Crystal & Symmetry & Case & Theory & Remark & Result \\
\hline
beta-Si$_{3}$N$_{4}$ & - & $\mathrm{B_{Si}}$–$\mathrm{C_{N}}$ pair, ground-state configuration in each charge state & HSE06 & not checked against measurements & charge-state transition level (+1/0) referenced to the VBM 1.14 eV; d(E$_{T}$ − E$_{V}$)/dp, +1/0 level -21 meV/GPa; d[E$_{C}$ − ε(+1/0)]/dP 35 meV/GPa \\
3C-SiC & F-43m & H on C's site & G0W0@r²SCAN + r²SCAN relaxation energies & an unsure finite-size correction; not converged with the cell's size; not checked against measurements & charge-state transition level (+3/+1) referenced to the VBM 0.94 eV \\